thallium bismuth selenide (space group R-3m), (10-17)-oriented surface | r²SCAN | E_surf: 0.2 J/m2
Sc8YLa7O24 (space group Cm), (20-1)-oriented surface | r²SCAN | E_surf: 1.3 J/m2
WZr7Sr8O24 (space group P-1), (1-10)-oriented surface | r²SCAN | E_surf: 1.3 J/m2
BiAuPd2 (space group P4/mmm), (100)-oriented surface | r²SCAN+rVV10 | E_surf: 1.0 J/m2
Pd7B3 (space group P63mc), (11-20) surface | PBEsol | E_surf: 1.8 J/m2
GaHgSbTe (space group R3m), (11-20)-oriented surface | r²SCAN | E_surf: 0.3 J/m2
Bi3Ni (space group Im-3), (110)-oriented surface, spin-unpolarized | r²SCAN+rVV10 | E_surf: 0.7 J/m2
RhGa7Ag8O16 (space group R-3m), (01-12)-oriented surface | r²SCAN | E_surf: 0.9 J/m2